{"formula": "wurtzite GaN", "sg": "P63mc", "case": "As on N's site next to Fe on Ga's site, charge -1, spin 2, about C1 symmetry, nucleus: Fe with 3 N at 1.98 to 2.08 Å and 1 As at 2.31 Å, part of the defect and with the most spin", "xc": "DD-PBE0 on HSE06 geometries", "remark": "transition-metal guests' couplings missed their lab check; the orbital term is left out, and may be large", "isotropic ⁵⁷Fe hyperfine coupling a [MHz]": -11.0, "axial ⁵⁷Fe hyperfine coupling b (A∥ = a + 2b) [MHz]": 5.46}